Within rev-vdW-DF2, the reaction Co(tmeda)Cl2* → Co(tmeda)Cl* + Cl* on Co/Si-terminated CoSi(100) precovered with 2.6 N(CH3)2 per nm² (1.56 nm² cell, tmeda: tetramethylethylenediamine) (remark: this method missed its lab check on clean surfaces' barriers; no saddle was found on the path) is found to have an energy of the proposed path's top less that on the clean surface, both relative to the gas of 1.55 eV.

Within rev-vdW-DF2, RhF₄* → RhF₃* + F* on C-precovered Al/Rh-terminated RhAl(110) (7.9 C/nm²) (supercell area of 1.01 nm²) (remark: this method missed its lab check on clean surfaces' barriers; the layer has a lower arrangement that the search missed; the surface itself rearranges; counts from the reactant's rearranged layer; may include a further rebuilding of the surface; the layer is metastable; no saddle was found on the path; further bonds break past the saddle) is found to have an energy of the proposed path's top less that on the clean surface, both relative to the gas of -2.87 eV.